Calculated properties

When AlRh2Zr2 (space group Immm) is calculated with r2SCAN, the color coordinate L* is 74, the CIE 1976 a* coordinate is 7, the CIELAB yellow-blue coordinate b* is 1 and the CIE 1976 a,b chroma is 7.